glassy InGaZnO4, O atom (bonded to 2 In, 1 Ga and 1 Zn; 3.27 Å from the defect) at an O vacancy holding one H (charge +1; as H on metal; the missing O was bonded to 3 In and 1 Zn; nearest metals In at 2.1 Å, In at 2.3 Å, In at 2.4 Å, Zn at 2.4 Å and Zn at 3.0 Å) by LAK on r²SCAN geometries (remark: such values missed their lab check; a learned potential made the glass) -> ¹⁷O quadrupole coupling constant (C_Q) -2.75 MHz